First-principles data

Compound, Space group, Case, Theory, Result
MgBe2Te3, Cc, (101) surface, r2SCAN meta-GGA, surface energy σ 0.37 J/m²
CdMgGe₂P₄, #82, (110) facet, r2SCAN meta-GGA, semilocal EA 3.75 eV; ionization energy (IE) calculated with a semilocal XC functional 5.51 eV